DFT results

Calculations on TaVCo2Sn2 (Pm) with r²SCAN yield a number of electrons in occupied 5d states per Ta atom of 4.0, an occupied Ta 5d band centre relative to the VBM of -2.02 eV, a number of electrons in occupied 3d states per V atom of 3.9, an occupied V 3d band centre relative to the VBM of -1.26 eV, a number of electrons in occupied 3d states per Co atom of 8.0 and an occupied Co 3d band centre relative to the VBM of -1.54 eV.